With rev-vdW-DF2, we obtain for SiFI(ads) → SiF(ads) + I(ads) on Si-terminated RhSi(011) (MnP type, axes b < a < c) a TS Si···I distance (bond cleavage) of 3.63 Å, an abs(ν_imag) at the TS, rigid slab of 139 cm-1, a net QTAIM charge on the adsorbate in the transition state of 0.20 e and a zero-point energy correction to the forward activation energy of -0.02 eV. Calculations on dissociation of adsorbed SiClI2 into SiClI* and I* on Si-terminated Mo3Si(110) with rev-vdW-DF2 yield a TS Si···I distance (bond cleavage) of 3.36 Å, an abs(ν_imag) at the TS, rigid slab of 64 cm-1, a net QTAIM charge on the adsorbate in the transition state of -0.44 e and a zero-point energy correction to the forward activation energy of -0.01 eV.